## C3 Nd4 O4 (P-1)
DFT-r2SCAN results
D_calc: 6.20 g/cm^3

## Ir1 La2 (Fm-3m)
DFT-r2SCAN results
D_calc: 8.78 g/cm^3
cohesion energy: 5.63 eV atom⁻¹
total DOS at the Fermi energy: 0.813 per eV per atom

## LaY3Al4O12 (Pm)
DFT-HSE06 results
computed band gap: 6.8 eV

## Cd1 S5 Zn4 (I-4), P-for-S substitution
the study of a defect (r2SCAN+rVV10, against HSE06's band edges, with one trapped carrier's self-interaction removed) results
E_form (mid-gap Fermi level, growth conditions favoring the defect): 0.85 eV

## BaBiSbO6 (P312), (0001) surface
DFT-r2SCAN results
surface energy γ: 0.8 J/m^2

## Mg4Cd4O(O2)F12 (R3m), (20-25) surface
r2SCAN+rVV10 results
remark: perhaps lowered by a distortion
surface energy γ: 0.8 J/m^2

## KLi2AgP2O7 (C2221)
DFT-HSE06 results
computed band gap: 5.1 eV

## Au1 Hf1 In1 (210) surface (F-43m)
DFT-PBEsol results
surface energy γ: 1.8 J/m^2